First-principles data

- amorphous InGaZnO4 (cooled at 3 K/ps), Ga atom (bonded to 4 O; 2.59 Å from the defect) at interstitial H (charge -1; as a hydroxyl; nearest metals Zn at 2.2 Å, In at 2.6 Å, Ga at 2.6 Å, In at 2.7 Å and In at 2.8 Å): r²SCAN (remark: not checked against measurements; a learned potential made the glass; metals trap two of the electrons, and in HSE06 such forms are almost never as stable as charge +1; includes a lasting rearrangement of the glass; without the cell's charged background, about 0.2 eV higher per unit of positive charge; with the core hole its sign may differ) Ga 1s BE shift (initial state only) vs. mean Ga BE of the defect-free film -0.44 eV, initial-state gallium 1s core-electron binding energy minus that of the same atom without the defect 0.00 eV